When a hexagonal Sr6AlSb2(10-10) slab (space group P-62m) (22.4 Å thick film) is calculated with optPBE-vdW, the work function is 2.86 eV.